formula; space group; method; enthalpy of formation [eV atom⁻¹]
Ba2(O2)F2; C2/m, No. 12; r2SCAN meta-GGA; -3.12
ThMoTe2O9; C2/c, No. 15; r2SCAN meta-GGA; -2.13
Ag2CdSiTe3Se; P1, No. 1; r2SCAN meta-GGA; -0.28
Cr2Mn3Ga; P4/mmm, No. 123; OFR2; -0.04